Simulation summary

r2SCAN+rVV10 gives the (10-12) surface of InSe3Si (#162) (terminated by Se over Se, InSi, Se and Se) a computed surface bandgap Eg of 1.26 eV.

DFT-r2SCAN predicts that the (0001) surface of Th3N4 (R-3m) (ending in N over Th) has a computed surface bandgap Eg of 1.78 eV.

DFT-r2SCAN predicts that the (001) surface of BaCa4Cu2N4 (P4/ncc) (ending in 4 Ca over 4 N) has a computed surface bandgap Eg of 0.44 eV.

DFT-r2SCAN gives the (100) surface of GaNO2Zn2 (#36) (terminated by ZnO over GaN) a computed surface bandgap Eg of 1.57 eV.